1. bare monoclinic ZrO2(-111), surface Zr atom (bonded to 5 O, and to I of the adsorbate; 0.8 Å below the adsorbate-free surface's top heavy atom) beside reacted TiI4 (split into I3Ti (on O and Zr) and I (on Zr)), coverage 0.75 per nm²: HSE06 ΔSCF on r²SCAN+rVV10 geometries (remark: its lab check passed, but had no case like this; other products may be lower; less sure for a transition metal in a compound) Zr 3d5/2 chemical shift referenced to the substrate's own Zr 3d5/2 line -0.14 eV
2. a-Al₂O₃ with OH coverage of 7.2 nm⁻², Zr atom (in C11H24N3Zr; bonded to 3 N and 5 C, and to O of the surface) of reacted ZrCp(NMe2)3 (turned into C11H24N3Zr (with H from the slab, on O)), coverage 0.45 per nm²: r²SCAN ΔSCF on r²SCAN+rVV10 geometries (remark: not checked against measurements; one small patch, and a learned potential made the glass; the surface is metastable, as it has a lower form; other products may be lower; less sure for a transition metal in a compound) Zr 3d5/2 CLS relative to gas-phase ZrCp(NMe2)3 reference (Zr bonded to 3 N and 5 C) 0.86 eV, initial-state part of the Zr 3d5/2 shift (relative to Zr bonded to 3 N and 5 C in gaseous ZrCp(NMe2)3) 1.46 eV, final-state (screening) part of the Zr 3d5/2 shift (relative to Zr bonded to 3 N and 5 C in gaseous ZrCp(NMe2)3) -0.60 eV